Calculated properties

wurtzite AlN in which Be replaces 8.33% of the cations and O replaces 8.33% of the anions, fully relaxed, one Al44Be4N44O4 SQS, lowest unconstrained polarization switching pathway found for 48 f.u. by DFT-PBEsol (remark: not checked against measurements) → ferroelectric switching barrier 80.3 meV per formula unit
polar orthorhombic ZrO2 (space group Pca2_1) with 6.25% of the cations replaced by In and 6.25% by Nb, zero stress, single Zr28In2Nb2O64 SQS, homogeneous polarization switching via the tetragonal phase by r2SCAN+rVV10 (remark: not checked against measurements) → ferroelectric switching barrier 37.6 meV per formula unit, energy offset of the reversed-polarization state from the starting state, without dopant migration -0.9 meV per formula unit, c-axis spontaneous polarization, half the polarization change on switching 53.6 μC/cm²
Mg-doped wurtzite GaN with 6.25% cation substitution and compensating N vacancies on 2.08% of N sites, fully relaxed, one Ga45Mg3N47 SQS, lowest unconstrained polarization switching pathway found for 48 f.u. by HSE06 on r2SCAN+rVV10 geometries (remark: not checked against measurements) → ferroelectric switching barrier 90.7 meV per formula unit
Pca2_1 HfO2:(La,Gd) with 3.12% La and 3.12% Gd on the cation sublattice and 1.56% charge-compensating V_O on the O sublattice, zero stress, single Hf30LaGdO63 SQS cell, homogeneous polarization switching with polar and spacer layers interchanged by DFT-r2SCAN (remark: not checked against measurements; another path to the same state is lower) → ferroelectric switching barrier 64.5 meV per formula unit
polar orthorhombic (Pca21) HfO2, (001) film at +2% biaxial strain, lowest unconstrained path found for polarization reversal in 32 formula units by HSE06 on r2SCAN+rVV10 geometries (remark: not checked against measurements; the path passes a structure below both polar states; its saddle is one of uniform reversal) → ferroelectric switching barrier 16.4 meV per formula unit
wurtzite AlN containing 50 at.% gallium relative to total cations, fully relaxed, one Al24Ga24N48 SQS, lowest unconstrained polarization switching pathway found for 48 f.u. by DFT-r2SCAN (remark: not checked against measurements) → ferroelectric switching barrier 102.1 meV per formula unit
vacancy-compensated Lu-doped Pca2₁ HfO2, Lu on 6.25% of cation sites and vacancies on 1.56% of O sites, stress-free, one Hf30Lu2O63 SQS, homogeneous ferroelectric reversal, oxygen shifting across the cation planes via the Pbcm phase by DFT-PBEsol (remark: not checked against measurements) → ferroelectric switching barrier 169.2 meV per formula unit, energy offset of the reversed-polarization state from the starting state, without dopant migration 2.4 meV per formula unit, c-axis spontaneous polarization, half the polarization change on switching 67.0 μC/cm²
vacancy-compensated Ga-doped Pca2₁ Hf0.5Zr0.5O2, Ga on 6.25% of cation sites and vacancies on 1.56% of O sites, (111) thin film, in-plane biaxial strain +1%, one Hf15Zr15Ga2O63 quasirandom supercell, homogeneous ferroelectric switching along the polar/spacer layer-exchange path by DFT (LDA) (remark: not checked against measurements) → ferroelectric switching barrier 43.5 meV per formula unit, energy offset of the reversed-polarization state from the starting state, without dopant migration 26.9 meV per formula unit, c-axis spontaneous polarization, half the polarization change on switching 46.4 μC/cm²